the gas-phase ion-pair formation e⁻ + ZrF4(OMe2) → ZrF3(OMe2)⁺ + F⁻ + e⁻ by ωB97M-V//ωB97X-D3(BJ) (remark: not checked against measurements) -> 0 K thermochemical limit for the reaction 9.17 eV
gas-phase ion-pair formation e⁻ + HfCp(NH2) → HfCp⁺ + NH2⁻ + e⁻ by r2SCAN-D4//ωB97X-D3(BJ) (remark: not checked against measurements; a ground state's spin is unsure) -> 0 K thermochemical limit for the reaction 9.78 eV
appearance of O⁺ from gaseous OsOF2 under electron impact (co-products: OsF2 + 2 e⁻) by ωB97M-V//ωB97X-D3(BJ) (remark: not checked against measurements) -> 0 K thermochemical limit for the reaction 19.22 eV
the gas-phase dissociative ionization e⁻ + ZnH(SiH3) → Zn(SiH3) + H⁺ + 2 e⁻ by CCSD(T)//ωB97X-D3(BJ) (remark: not checked against measurements) -> 0 K thermochemical limit for the reaction 16.86 eV